Calculated properties

Calculations on triclinic LiGeTe2 in P-1, #2 with an optimally tuned hybrid with spin-orbit coupling yield a calculated band gap of 1.35 eV.

With DFT-r2SCAN, we obtain for triclinic SnHgAg2TeS3 in P1, #1 a ΔH_f of -0.26 eV/atom.

Calculations on W2P3 in C2/m with DFT-r2SCAN yield a ΔH_f of -0.40 eV/atom.

Calculations on rhombohedral CdMg4S5 in R3m, #160 with r2SCAN+rVV10 yield a r2SCAN phonon thermal conductivity in the a direction at 300 K from Boltzmann transport theory of 17.40 W m-1 K-1, a lattice thermal conductivity along the b axis at 300 K (BTE, r2SCAN) of 17.40 W m-1 K-1, a lattice thermal conductivity κ_L in the c direction at 300 K from the phonon BTE with the r2SCAN functional of 4.55 W m-1 K-1, a phonon mean free path at which the normalized cumulative κ_L reaches 0.5 (BTE with r2SCAN, T = 300 K) of 37.1 nm, a r2SCAN-BTE orientationally averaged lattice thermal conductivity at 300 K in the isotopically pure limit of 13.70 W m-1 K-1 and a relative weight of four-phonon processes in the scattering of heat-conducting phonons at 300 K (r2SCAN Boltzmann transport) of 13.2 %.

Calculations on Li6MgPb2 in P-3m1 with DFT-r2SCAN yield a majority-minus-minority spin polarisation of the current of 0.00 %, a lowest plasma frequency ω_p along any direction of 2.63 eV, a largest principal value of the plasma frequency tensor of 3.35 eV, a resistivity–mean free path product of 32.7 10⁻¹⁶ Ω m², a product of bulk resistivity and mean free path along the most favourable axis of 28.8 10⁻¹⁶ Ω m² and a resistivity times electron mean free path along the axis where the product is largest of 45.2 10⁻¹⁶ Ω m².

With DFT-HSE06, we obtain for melilite-type CoBa2Si2O7 a maximum phonon frequency ω_max at Γ (HSE06, no NAC) of 988 1/cm, a HSE06 I_IR of the most intense line of 1629 km/mol per formula unit, a ΣI_IR/V (all modes, HSE06) of 40.79 km/mol per Å³ and a fraction of the total IR intensity in the strongest line (HSE06) of 22 %.

Calculations on the (1 0 0) face of orthorhombic cesium tetrafluorobromate in Immm, #71 with r2SCAN+rVV10 yield a surface energy of 0.18 J m⁻².

Calculations on tetragonal hafnium germanate in I41/amd, #141 with DFT-HSE06 yield a calculated band gap of 6.29 eV.

With DFT-r2SCAN, we obtain for triclinic Co5Fe5Mo2Y in P-1, #2 a ΔH_f of 0.01 eV/atom.

Calculations on Ca2(O2)Cl2 in C2/m with DFT-r2SCAN yield a density of 2.53 g/cm³, a formation energy ΔE_cp relative to the most competing phases of 33 meV per atom and an atomization energy per atom of 4.50 eV/atom.

Calculations on orthorhombic InTa4C2 in Cmcm, #63 with DFT-r2SCAN yield a K_0 of 224 GPa.

With DFT-r2SCAN, we obtain for orthorhombic Tm2BaO4 in Cmcm, #63 a shear modulus of elasticity of 65 GPa and an elastic modulus of 168 GPa.

With r2SCAN+DMFT at 600 K with no U on the anions, paramagnetic, at long wavelengths, we obtain for monoclinic MnNiNd2O6 in P21/c, #14 (double counting: following, bands: r2scan, kelvin: 600, wavelength: 633) a n(ω→0) from DMFT of 2.32.

With Boltzmann equation in r2SCAN, we obtain for stannite GaZn2CuS4 an off-diagonal share of the lattice thermal conductivity at 300 K from r2SCAN Boltzmann transport of 1.34 %, a κ_ph anisotropy (most conductive over least conductive direction) at T = 300 K in r2SCAN of 1.06, a lattice thermal conductivity along the least conductive direction at 300 K (r2SCAN) of 15.87 W m-1 K-1, a mode-averaged phonon linewidth normalized by frequency at 300 K with the r2SCAN meta-GGA of 2.3 % and a direction-averaged lattice contribution to the thermal conductivity at 300 K from Boltzmann transport theory at the r2SCAN level of 16.18 W m-1 K-1.

With DFT-r2SCAN, we obtain for tetragonal Ga2Ag6La in P4/mmm, #123 a density of 8.79 g/cm³, a formation energy ΔE_cp relative to the most competing phases of 37 meV per atom, an atomization energy per atom of 3.22 eV/atom and a DOS at the Fermi level of 0.40 per eV per atom.

Calculations on hexagonal BeCu3Mg2 in P63/mmc, #194 with DFT-r2SCAN yield a shear modulus of elasticity of 56 GPa and an elastic modulus of 143 GPa.